Simulation summary

compound, space group, case, method, remark, result
MgSc2N(10-10), "P63/mmc, No. 194", 5.5 Å thick film, DFT (LDA), doubtful: it includes the strain energy of another functional's geometry, surface formation energy 1.53 J m⁻²
In5GaAs2Sb4, "Pm, No. 6", "neutral Sb_i center, 24-atom supercell, referenced to the pure elements", DFT (LDA), doubtful: it includes the strain energy of another functional's geometry, formation energy E_f 0.85 eV